DFT results

1. SrCaCo4Ga2B2 (C2): r2SCAN (remark: doubtful: the cell and its end members may not have kept one structure) mixing energy relative to SrCaCo₄Ga₄ and SrCaCo₄B₄ in the F222 structure 111.6 meV/atom